First-principles data

compound & space group & case & method & remark & result & measured \\
\hline
CuPt-ordered As$_{2}$GaIn & - & - & SevenNet-0+D3(BJ) (machine-learned potential) & - & stiffness matrix element C44 15.29 GPa & - \\
BNbRu & P$\bar{6}$2m & - & r2SCAN & doubtful: it includes the strain energy of another functional's geometry & formation energy -0.58 eV atom⁻¹ & - \\
Pt$_{3}$Sn$_{2}$Zn$_{3}$ & Pmm2 & - & PBEsol & - & density of states N(E) averaged over approximately E$_{F}$ ± 0.2 eV 0.365 states/eV per atom & - \\
antimony trisulfide (Sb$_{2}$S$_{3}$) & R$\bar{3}$m & - & HSEsol & - & calculated min. direct gap 0.493 eV & Sb2S3 (Pnma): smallest direct gap = 1.72 eV (single crystal, optical absorption) \\
L12 Ni3Ge & Pm-3m & on the lattice of Ni3Mn & PBE & - & ⟨v$_{F}$⟩ 1.665 10⁵ m/s; largest local magnetic moment (spin contribution) 0.000 Bohr magnetons & - \\
SrHfO3 & Cmcm & - & PBEsol & - & energy relative to the Pnma phase 5.01 meV atom⁻¹ & - \\
IrPd2NiGe2 & P-4m2 & uniaxially strained by +2.4% along [100], zero transverse strain & MACE-MPA-0 (machine-learned potential) & - & strain energy 5.003 meV atom⁻¹; σ (uniaxial, tension positive) 4.367 GPa & - \\
SnWO5 & Pm & - & PBE & doubtful & mean high-frequency relative permittivity 5.804; orientationally averaged refractive index in the long-wavelength limit 2.409 & - \\